Simulation summary

Q: What does PET-MAD-S 1.6 (machine-learned potential) give for Ba6SnO8 [Fm-3m] (+1.5% biaxial strain in the (001) plane)?
A: The strain energy is 4.173 meV per atom and the mean in-plane stress σ∥ (positive = tensile) is 2.079 GPa.

Task: estimate the MS-B86bl result for YNb2Ru3 [P4/mmm].
Answer: computed band gap 0.00 eV

Task: estimate the revTPSS result for K2MoOCl5 [I4mm, No. 107] (remark: doubtful: it includes the strain energy of another functional's geometry).
Answer: ΔHf -1.57 eV per atom

Task: estimate the OFR2 result for NiZn2Al [P63/mmc].
Answer: density of states N(E) averaged over approximately EF ± 0.2 eV 0.251 states/eV per atom

Task: estimate the PET-OMat-S (machine-learned potential) result for Co5Pd2Ni [R3m].
Answer: ΔHf 0.07 eV per atom

Task: estimate the TPSS result for V2C [P-3m1, No. 164].
Answer: density of states N(E) averaged over approximately EF ± 0.2 eV 0.476 states/eV per atom

Q: What does DFT (LDA) give for Ti2CoPt2Si4 [P-3m1]?
A: The density of states N(E) averaged over approximately EF ± 0.2 eV is 0.548 states/eV per atom.

Q: What does DFT-PBEsol give for WPdTe3Se [P3m1, No. 156]?
A: The computed band gap is 0.00 eV.